Calculated properties

With DFT (PBE), we obtain for NiRuGeSi in P1 (4 + 4 superlattice) a ρ_calc of 8.217 g/cm³, an average nearest-neighbor distance of 2.390 Å, a unit-cell parameter a of 4.683 Å, a unit-cell parameter b of 4.733 Å, a unit-cell parameter c of 9.502 Å and a mean bond length at the Ru site for 13-fold coordination of 2.735 Å.